formula & case & method & WF [eV] \\
\hline
Ta2W & (001) film, about 10 Å thick & HSE06 & 3.98 \\